formula; symmetry; system; functional; remark; result
zinc-blende GaP; F-43m, cubic; Te–vacancy defect pair (Te_P–V_Ga), charge -1, spin 1/2, about Cs symmetry, nucleus: P with 4 Ga at 2.36 to 2.38 Å, 3.79 Å from the atom with the most spin, mean of 2 alike; DFT-HSE06; the isotropic part lacks core polarization; "isotropic hfcc a(³¹P) 42.3 MHz; anisotropic part of the ³¹P hyperfine tensor, (A∥ − a_iso)/2 18.0 MHz"
TiN(111) with a complete NH monolayer at the would-be N positions; -; "N atom (in C6H18N3Ti; bonded to 2 H and Ti) of the adsorbed product of the step N-Ti(NEtMe)3* + NH3 → N-Ti(NH2)(NEtMe)2* + HNEtMe (earlier: Ti(NEtMe)4 binds at N-H and loses NEtMe as HNEtMe), 1.08 nm⁻² coverage"; r2SCAN ΔSCF on r2SCAN+rVV10 geometries; "not checked against measurements; an idealized termination; the product may have lower forms"; initial-state N 1s binding energy shift (vs. N bound to 3 H in gaseous NH3, work function of the adsorbate-free surface added) -1.64 eV
AlH3* → AlH2* + H* on the Al-terminated Ni2Al3(10-11) surface; -; -; r2SCAN+rVV10//rev-vdW-DF2; this method puts whole depositions too far uphill; ΔrE for separately adsorbed species 0.07 eV
a free-standing (011) film of 8 cation layers cut from polar orthorhombic (Pca21) ZrO2; -; polar axis c, with 1 × (O replaced by NH) on each face per 38 Å² cell; r2SCAN+rVV10; "not checked against measurements; it may have no barrier to the lower form; only metastable"; "bulk-normalized polar displacement at the slab center (component along the bulk polarization) 49 %; magnitude of the cation off-centring relative to the anions, parallel to the surface, at the centre of the film 0.144 Å; relative cation–anion displacement at the centre of the film (positive for cations shifted towards the positive surface) 0.059 Å"
oxygen vacancy in amorphous indium–gallium–zinc oxide (In:Ga:Zn atomic ratio 2:1:2); -; site mean; HSE06 (relaxed in HSE06); "a learned potential made the glass; not checked against measurements; the RPA puts such levels lower in energy; leaves out sites that trap nothing, so probably too deep for the whole film; some of its traps are shallow in r2SCAN, and may ionise in a larger cell"; transition level (2+/0) below Ec -0.33 eV
ZrSiO4; I41/amd, tetragonal; Pt at an interstitial site (Pt_i); DFT-HSE06; "a further charge may be stable; a lower state may be missing; a charge may not be stable; the carriers may be the host's own; this method missed its lab check"; lowest thermodynamically stable charge state -3 e
complex of WH2(O)F2 with AlH2F formed when WH(O)F3 and AlH3 exchange ligands in the gas phase; -; total electron spin 0; ωB97M-V//ωB97X-D3(BJ) (ωB97X-V for some structures); not checked against measurements; enthalpy minus the summed enthalpies of the isolated reactants, all at 298 K -233.4 kJ mol⁻¹
undercoordinated As atom with a dangling bond and back bonds to two Ga and one In near the interface between Al2O3 and (110) In0.5Ga0.5As; -; 1.1 Å into the In0.5Ga0.5As from interface 2, the lower (110) face of In0.5Ga0.5As against Al2O3, total charge 0, reaction: As-H + H2O → As-OH + H2; HISS; "one path at one site in one model; an end point may not be fully relaxed; the path dips below its start; not checked against measurements"; energy of the final state relative to the initial state 0.86 eV
amorphous In-Ga-Zn oxide (In:Ga:Zn = 3:2:1); -; O atom (bonded to 1 In and 2 Ga at 1.81 to 2.09 Å), defect-free, quenched sample 4; HSE06 on r2SCAN geometries; "such values missed their lab check; a learned potential made the glass"; ¹⁷O quadrupolar coupling constant C_Q 6.61 MHz
HCHO* dissociation to CH2* and O* on Rh(111) with 1.9 preadsorbed methylcyclopentadienyl groups per nm²; -; 1.57 nm² surface supercell; r2SCAN+rVV10//rev-vdW-DF2; "the same calculation in rev-vdW-DF2 missed its lab check on clean surfaces' barriers; the slab's lower magnetic state isn't used; the clean surface's cell may differ in width"; ETS(covered) − ETS(clean), both relative to the gas phase 0.03 eV
monoclinic HfO2; P21/c, monoclinic; Sc–Si defect pair (Sc_Hf–Si_Hf), charge -2, spin 1/2, about C1 symmetry, nucleus: Hf with 7 O at 2.03 to 2.25 Å, 3.44 Å from the atom with the most spin; DD-PBE0 on HSE06 geometries; the isotropic part lacks core polarization; "isotropic hyperfine coupling constant of ¹⁷⁷Hf 14.6 MHz; ¹⁷⁷Hf anisotropic hyperfine parameter b (A∥ = a + 2b) 0.98 MHz"
cleavage of the Si–O bond by H3PO4 in water for the Si(OSiH3)F2-OSiH3 cluster model of SiO2; -; 2 additional explicit H₂O, etchant at 1 mol L⁻¹, alternative pathway (associative) rather than the lowest found; r2SCAN-D4/SMD//B3LYP-D4; this method missed its lab check; free energy of activation ΔG_act (25 °C, max. rise from reactants or any prior minimum) 55.1 kJ mol⁻¹
Ru2Al3; I4/mmm, tetragonal; dissolved Mn, chemical-potential range limited by precipitation of the pure elements or by vacancies forming spontaneously, without other compounds as competing phases; PBEsol on r2SCAN geometries; "the same calculation in r2SCAN missed its lab check; this route is in doubt"; "Ru-rich equilibrium activation enthalpy of diffusion via V_Ru, with its most stable site as the zero of energy 6.58 eV; equilibrium activation energy Q for diffusion via Al vacancies in the Ru-rich limit, measured from its lowest-energy site 2.87 eV; equilibrium activation energy Q for diffusion via Ru vacancies in the Al-rich limit, measured from its lowest-energy site 3.94 eV; Al-rich equilibrium activation enthalpy of diffusion via V_Al, with its most stable site as the zero of energy 5.82 eV"
CoAl; Pm-3m, cubic; constant hydrostatic P = −2 GPa, tension ∥ [111], other σij relaxed, σ and ε referenced to the state under P alone; DFT-r2SCAN; run without spin, though a magnetic state lies lower at the highest stress; "true stress in tension at 30% strain 31.8 GPa; true stress in tension at 32.5% strain 31.2 GPa"
β-Si3N4(0001) with 6.0 NH2/nm² and 6.0 NH/nm²; -; loss peak (mostly the antisymmetric N-H stretch of weakly hydrogen-bonded NH2 bonded to Si) in the infrared difference spectrum (after less before, reacting groups only, field normal to the surface, 20 cm-1 line width) of the step N-H* + Si(nPr)(OMe)3 → N-Si(nPr)(OMe)2* + MeOH, 1.5 nm² supercell; r2SCAN+rVV10; "such values missed their lab check in r2SCAN+rVV10; the product may have lower forms"; ω_harm 3605 cm-1
alpha-quartz GeO2; -; Al–P defect pair (Al_Ge–P_Ge), charge 0, atom: O with 1 P at 1.50 Å and 1 Al at 1.81 Å, 1.5 Å from the defect; PBEsol ΔSCF on r2SCAN geometries; such values missed their lab check; O 1s binding energy shift with respect to the pristine bulk 0.68 eV